DFT results

1. MgZnSSe (space group P3m1), at 6 GPa: GLLB-SC mean electron mass 0.23 electron masses
2. GaAl5N3P3 (space group Cm), +1% (001) biaxial strain: PBEsol mean electron mass 0.24 electron masses
3. Cd2SeSO6 (space group Pm): PBEsol mean electron mass 0.99 electron masses
4. Na6Cl5Br (space group Cmmm), (010) biaxial strain, ε∥ = -1.5%, ε⊥ = 0: PBE mean electron mass 0.38 electron masses